DFT results

[r2SCAN molecular dynamics] β-Si3N4(0001) with 6.0 NH2 and 6.0 NH per nm², then modified (added HCl: 2.7 per nm²), recoil ejection of NH4 from the surface, kick along the outward normal to the group NH4 as a whole, which has no covalent bonds to the surface and whose N lies 1.01 Å below the highest atom, 1.50 nm² cell at 0 K, one trajectory after a recoil of 5.961 eV: normal kinetic energy of NH₄ at 6.75 fs = 5.72 eV, normal kinetic energy of NH₄ at 13.7 fs = 5.15 eV, normal kinetic energy of NH₄ at 20.83 fs = 4.55 eV, normal kinetic energy of NH₄ at 28.29 fs = 4.01 eV, normal kinetic energy of NH₄ at 35.23 fs = 3.60 eV